In2NP in P3m1, neutral hydrogen interstitial, cell size N_atoms = 36 by r2SCAN -> max. displacement of host atoms 0.648 angstrom